Simulation summary

r2SCAN run on TiHf2S6, two-dimensional (2D) nanosheet finished: ionization potential = 6.41 eV
revTPSS run on B2 AlRu (space group #221), Cu replacing Ru (Cu(Ru)), 1/16 substitution (remark: doubtful) finished: electronic density of states near the Fermi level (within about 0.4 eV) = 0.660 states/eV per atom
r2SCAN run on MoSSe, two-dimensional (2D) nanosheet (remark: doubtful) finished: ionization potential = 6.19 eV
PET-MAD-S 1.6 (machine-learned potential) run on monoclinic Al2Cu (space group #12), (100) face, d_slab = 11.9 Å finished: specific surface energy = 1.30 J/m2
PBEsol run on alpha-elemental tin, (111) face, H-passivated thin film, t = 7.5 Å finished: theoretical band gap = 0.28 eV [measured: bulk Sn (α, Fd-3m): band gap 0.0 eV (300 K)]
PBE run on alpha-cristobalite silicon(IV) oxide finished: unit-cell edge length a = 5.092 Å, lattice constant c = 7.111 Å, ρ = 2.165 g/cm^3, mean NN distance = 1.625 Å, shortest nearest-neighbor distance = 1.625 Å [measured: a = 4.97, c = 6.94 Å (low-cristobalite), density 2.3 g/cm³ (cristobalite, listed as specific gravity)]
PBEsol run on tetragonal CuBiOTe (space group #129), (100) face, d_slab = 8.0 Å finished: electron affinity = 3.73 eV
PET-OMat-S (machine-learned potential) run on monoclinic W2MoGe2Si4 (space group #8), Ga replacing Si (Ga(Si)) (next to 2 Ge, 3 Mo, 3 Si and 2 W), 1/12 substitution finished: substitution energy = 0.51 eV